DFT results

Q: What does HSE give for wurtzite-type AlN with lithium substituted on 4.17% and vanadium on 4.17% of the cation sites (fully relaxed, single Al44Li2V2N48 SQS) (remark: the same calculation in r2SCAN+rVV10 missed its lab check)?
A: The electromechanical coupling kt² is 7.7 %.

Q: What does GGA-PBEsol give for wurtzite AlN with Zn on 16.7% of the cation sites and Si on 16.7% of the cation sites (stress-free, one quasi-random Al32Zn8Si8N48 cell) (remark: the same calculation in r2SCAN+rVV10 missed its lab check)?
A: The electromechanical coupling kt² is 4.6 %.

Q: What does r²SCAN give for wurtzite AlN doped with Y (8.33% of all cation sites), with the dopants filling adjacent c-planes in sequence (Al44Y4N48 cell at its equilibrium lattice parameters) (remark: the same calculation in r2SCAN+rVV10 missed its lab check)?
A: The electromechanical coupling kt² is 7.3 %.

Q: What does DFT-LDA give for wurtzite ZnO containing 66.7 at.% magnesium relative to total cations ((0001) epitaxial film, -2% biaxial strain, alloy modeled by one Mg32Zn16O48 SQS) (remark: not checked against measurements)?
A: The electromechanical coupling kt² is 11.4 %.